1. Mo4S4SeTe3 in #156, neutral tellurium vacancy defect (site 1 of 3), 36-atom cell: LDA electronic DOS in a window of about ±0.4 eV centered on the Fermi energy 0.131 states/eV per atom
2. bcc molybdenum: PBE electronic DOS in a window of about ±0.4 eV centered on the Fermi energy 0.650 states/eV per atom
3. Ni2Au2In3Sn3 in #156: PBE electronic DOS in a window of about ±0.4 eV centered on the Fermi energy 0.344 states/eV per atom
4. Sn3Si5C4Ge4 in #156, neutral germanium vacancy defect (site 4 of 4), 48-atom cell: PBEsol electronic DOS in a window of about ±0.4 eV centered on the Fermi energy 0.125 states/eV per atom
5. NbSiC2 in #160: LDA electronic DOS in a window of about ±0.4 eV centered on the Fermi energy 0.414 states/eV per atom
6. ordered W0.75Mo0.25 in #166, chromium substitutional on molybdenum, under +1% of biaxial strain in the (0001) plane ({111} on the underlying cubic axes), 20% Cr: optB86b-vdW electronic DOS in a window of about ±0.4 eV centered on the Fermi energy 0.562 states/eV per atom
7. Ta2W2C3N in #42: PBEsol (remark: doubtful) electronic DOS in a window of about ±0.4 eV centered on the Fermi energy 0.339 states/eV per atom
8. 1T-HfTe2 in P-3m1, Lu substituting for Hf, 25% Lu: r²SCAN+D3(BJ) electronic DOS in a window of about ±0.4 eV centered on the Fermi energy 0.227 states/eV per atom
9. In2Ga3Sb5 in Cm, neutral Ga interstitial, 30-atom cell: r2SCAN electronic DOS in a window of about ±0.4 eV centered on the Fermi energy 0.196 states/eV per atom
10. rock-salt zirconium nitride, sulfur substitutional on nitrogen, 1 in 16: PBE electronic DOS in a window of about ±0.4 eV centered on the Fermi energy 0.312 states/eV per atom
11. Li3TlTe3 in #221, lead substitutional on thallium, 1 in 8: PBEsol (remark: doubtful) electronic DOS in a window of about ±0.4 eV centered on the Fermi energy 0.405 states/eV per atom
12. pyrite-type palladium diarsenide, platinum substitutional on palladium, 1 in 8: optB88-vdW electronic DOS in a window of about ±0.4 eV centered on the Fermi energy 0.276 states/eV per atom
13. Hf5Si3 in #193, niobium substitutional on hafnium (15-fold site), 10% Nb: r2SCAN electronic DOS in a window of about ±0.4 eV centered on the Fermi energy 0.524 states/eV per atom
14. Si12C10SnGe in Amm2: PBE electronic DOS in a window of about ±0.4 eV centered on the Fermi energy 0.066 states/eV per atom
15. Mg3Sn in #221, neutral antisite magnesium on the tin sublattice, 32-atom cell: r2SCAN (remark: doubtful) electronic DOS in a window of about ±0.4 eV centered on the Fermi energy 0.395 states/eV per atom
16. B1 zirconium carbide: PBEsol electronic DOS in a window of about ±0.4 eV centered on the Fermi energy 0.163 states/eV per atom, Drude ħω_p (rms average over x, y and z) 3.207 eV, directionally averaged resistivity–mean free path product 30.60 10⁻¹⁶ Ω m²
17. WMoCuAl5 in P4/mmm: PBE electronic DOS in a window of about ±0.4 eV centered on the Fermi energy 0.184 states/eV per atom
18. PtSeTe in P-3m1: SCAN electronic DOS in a window of about ±0.4 eV centered on the Fermi energy 0.338 states/eV per atom
19. TiPdGe in P-62m, Sn substituting for Ge (next to 6 Pd and 3 Ti), 1 in 9: PBEsol electronic DOS in a window of about ±0.4 eV centered on the Fermi energy 0.648 states/eV per atom
20. MoNbTe4 in #187: LDA electronic DOS in a window of about ±0.4 eV centered on the Fermi energy 0.460 states/eV per atom
21. Y2RhZn in #123, neutral antisite rhodium on the zinc sublattice, 32-atom cell: PBE electronic DOS in a window of about ±0.4 eV centered on the Fermi energy 0.660 states/eV per atom
22. HfZrTa2Se8 in #10, arsenic substitutional on selenium (next to 2 Hf and 1 Ta), 6.25% As: rev-vdW-DF2 electronic DOS in a window of about ±0.4 eV centered on the Fermi energy 0.376 states/eV per atom
23. Cu2Sb in P4/nmm, Ga substituting for Sb, 1 in 8: PBEsol electronic DOS in a window of about ±0.4 eV centered on the Fermi energy 0.311 states/eV per atom
24. ordered Hf0.5Ti0.5N in #164: optB88-vdW electronic DOS in a window of about ±0.4 eV centered on the Fermi energy 0.411 states/eV per atom